DFT results

Within PBEsol, ordered MgSn₀.₂₅Ge₀.₂₅Si₀.₅O₃ (space group P1) ((100)-plane biaxial strain: +2%, cell clamped out of plane) (remark: doubtful) is found to have a hole mass (harmonic mean over directions) of 4.410 m_e.

Within PBE, InBN₂ (space group P4̄m2) is found to have a hole mass (harmonic mean over directions) of 0.277 m_e, a shear modulus (Hill average) of 109.3 GPa, a Young's modulus (Hill average) of 278.3 GPa, an elastic constant C11 of 373.7 GPa and an elastic constant C12 of 69.30 GPa.

Within mBJ, InAsO4 (space group Cmmm) is found to have a hole mass (harmonic mean over directions) of 1.876 m_e.

Within mBJ, ordered Ba₀.₅Sr₀.₅HfO₃ (space group Amm2) (biaxially strained by -1% in the (001) plane) (remark: doubtful) is found to have a hole mass (harmonic mean over directions) of 1.436 m_e.